Calculated properties

- amorphous InGaZnO4, O atom (bonded to 1 In, 2 Ga and 1 Zn at 1.85 to 2.21 Å), defect-free, quenched sample 6: r²SCAN with semicore states (remark: such values missed their lab check; a learned potential made the glass) oxygen-17 quadrupolar coupling C_Q -1.99 MHz
- fluorinated wurtzite ZnO(10-10), with 11.9 F per nm², Mo atom (in ClMoO2; bonded to 2 O and Cl, and to O and F of the surface) of reacted MoO2Cl2 (split into ClMoO2 (on F, O and Zn) and Cl (on Zn)), at a coverage of 0.75/nm²: PBEsol ΔSCF on r²SCAN+rVV10 geometries (remark: not checked against measurements; the surface is metastable, as it has a lower form; other products may be lower; less sure, as electrons probably drifted into a level that the hole pulls down; functionals disagree widely; less sure for a transition metal in a compound) Mo 3d5/2 core-electron binding energy shift (ΔCEBE) from Mo attached to 2 O and 2 Cl in an isolated MoO2Cl2 molecule -0.52 eV
- cubic RuSi (space group Pm-3m, no. 221), V_Si–O complex, O 1-fold coordinated to Si, vacancy creation included, O from H2O precursor giving off H2, Si removed to its elemental phase: r²SCAN+rVV10 on rescaled r²SCAN geometries (remark: not checked against measurements) solution energy without ZPE correction 3.39 eV, ZPE-corrected solution energy (ZPE from r2SCAN) 3.17 eV
- α-Ga2O3, As substitutional on O (AsO), charge state -1: HSE06 (partly with r²SCAN force constants) + T-matrix (remark: not checked against measurements; the defect's scattering is probably a little low; a weak resonance can come from the cell's size) frequency of resonant phonon scattering 1.8 THz
- gas-phase reaction [SrH2]2 → 2 SrH2: ωB97M(2)//PBE0-D3(BJ) (remark: not checked against measurements) ΔH_298K of dissociation 241.1 kJ mol⁻¹
- a free-standing (011) film of 4 cation layers cut from polar orthorhombic (Pca21) HfO2, polar axis c, with 1 × (F⁻ added on the positive face and O replaced by F on the negative face) per 37 Å² cell: r²SCAN+rVV10 (remark: not checked against measurements) deviation of the cation interplanar spacing d_1,2 from its bulk value (planes indexed from the surface with positive polarization charge) -24.0 %, deviation of the cation interplanar spacing d_2,3 from its bulk value (planes indexed from the surface with positive polarization charge) 14.8 %, deviation of the cation interplanar spacing d_3,4 from its bulk value (planes indexed from the surface with positive polarization charge) -12.9 %
- bare W(110), reaction Zr(NMe2)4 → C8H23N4Zr* + H* (by C-H scission; Zr(NMe2)4 = tetrakis(dimethylamido)zirconium) at a full inhibitor layer of acetic acid (bound by AcOH → C2H3O2* + ½ H2; 7.4 per nm²), 1.48 nm² cell, gas at 10 Pa: transition-state theory on r²SCAN+rVV10 (remark: not checked against measurements; the inhibitors move aside, over an unknown barrier; with estimated vibrations) activation energy of the reaction from the adsorbed state, from the local Arrhenius slope at 250 °C 2.40 eV, log₁₀ of the Arrhenius prefactor for the surface reaction starting from the adsorbed state, in s⁻¹, at 250 °C 8.0, log10 of the first-order rate constant for reaction of the adsorbed species, in s⁻¹, at 250 °C -15.1, decadic logarithm of the reverse reaction rate constant, k in s⁻¹, at 250 °C 2.1, log10 of the probability of reaction per gas-surface collision at 250 °C -29.3
- t-HfO2:Cr (P42/nmc) with 6.25% Cr on the cation sublattice and 1.56% charge-compensating V_O on the O sublattice, stress-free, Hf30Cr2O63 SQS supercell, one configuration: r²SCAN+rVV10 (remark: the tetragonal cell is distorted, and is tetragonal only on average) V per cation 33.28 Å3, net spin magnetization per simulation cell (FM initial moments) 6 Bohr magnetons
- gaseous WH2F2⁻, anion of: difluorodihydridotungsten: ωB97M-V//ωB97X-D3(BJ) (remark: a ground state's spin is unsure) 2S+1 (ground state) 4
- TiN(100) (clean surface), reaction [C5H7O2]* + Ru(EtCp)(dmpd) → dmpd* + [C5H7O2]Ru(EtCp)* (Ru(EtCp)(dmpd) = (2,4-dimethylpentadienyl)(ethylcyclopentadienyl)ruthenium) at a full inhibitor layer of acetylacetone (enol) (bound by Hacac → C5H7O2* + ½ H2; 3.4 per nm²), less one molecule per cell,, in-plane cell area 1.78 nm², pressure of the gas 10 Pa: transition-state theory on r²SCAN+rVV10 (remark: not checked against measurements; a structure isn't fully relaxed; from a constrained structure, not a true saddle; its electronic state is in doubt; with estimated vibrations) log₁₀ of the Arrhenius prefactor for the surface reaction starting from the adsorbed state, in s⁻¹, at 250 °C 13.6, log10 of the first-order rate constant for reaction of the adsorbed species, in s⁻¹, at 250 °C -37.6
- O⁻ production by DEA to gas-phase NiO(OH) with Ni(OH) as the neutral fragment: B2GP-PLYP-D3(BJ)//ωB97X-D3(BJ) (remark: not checked against measurements; spin-contaminated; an electronic state is unsure) thermochemical reaction threshold ΔE(0 K) 2.53 eV
- amorphous SiO2 with 4.1 OH per nm², carrying the product of O-H* + Mo(PhEt)2 → O-Mo(PhEt)(PhEt·H)*, reaction Mo(PhEt)(PhEt·H)* + H2 → Mo(PhEt·H)(H2)* + PhEt (with the co-reactant's H-H bond parted), in-plane cell area 1.45 nm², pressure of the gas 10 Pa: transition-state theory on optB88-vdW//r²SCAN+rVV10 (remark: not checked against measurements; a lower path may exist; a structure isn't fully relaxed; one patch of a glass that a learned potential made; the adsorbed product is no minimum; the precursor's own reaction is doubtful; the slab has a lower form; with estimated vibrations) log10 of the site-normalised net rate (s⁻¹) at 150 °C, parallel reactions not considered -20.4, log10 of the site-normalised net rate (s⁻¹) at 250 °C, parallel reactions not considered -15.0, log10 of the site-normalised net rate (s⁻¹) at 350 °C, parallel reactions not considered -11.4, log10 of the site-normalised net rate (s⁻¹) at 450 °C, parallel reactions not considered -8.8
- atomic chlorine overlayer on the Si/Ti-terminated (131) surface of C54-phase TiSi2 (a < b < c setting), surface cell area 1.11 nm²: harmonic free energies on RPBE//rev-vdW-DF2 (remark: not checked against measurements; rough, and ignores reactions) equilibrium coverage at 200 °C and 10 Pa Cl2 9.0 per nm²
- gas-phase reaction HfI(NMe2)3 → HfI(NMe2)2 + NMe2: a collision-limit estimate on PBE0-D3(BJ) (remark: not checked against measurements) upper-limit estimate of log10(k_∞ / s⁻¹) at T = 200 °C -22.5, upper-limit estimate of log10(k_∞ / s⁻¹) at T = 300 °C -15.0, upper-limit estimate of log10(k_∞ / s⁻¹) at T = 400 °C -9.7
- GaN, Fe-vacancy pair (FeGa–VN), charge +3, spin 5/2, about C3v symmetry, nucleus: Ga with 4 N at 1.93 to 1.97 Å, 3.29 Å from the atom with the most spin, mean of 6 alike: DD-PBE0 on HSE06 geometries atomic spin population (Voronoi partitioning) 0.012 electrons
- one Cs atom on free-standing pristine monolayer 1T-HfSe2: r²SCAN+rVV10 (remark: not checked against measurements; may not be converged) permeation barrier across the sheet, referenced to the landing site 7.83 eV